First-principles data

lone Cu adatom on the Si-alloyed Mo(110) surface, with Si in 25% of top-layer sites
functional: r2SCAN+rVV10
remark: the added element's arrangement is assumed
shortest interatomic distance to Mo at the top of the lowest hopping barrier: 2.48 Å
adatom height at the transition state of the easiest hop, relative to the clean surface's outermost atom: 1.99 Å
q_Bader(TS), lowest-barrier hop: -0.19 e
adatom local spin magnetic moment, magnitude, by Hirshfeld analysis at the saddle of the minimum-barrier hop: 0.00 Bohr magnetons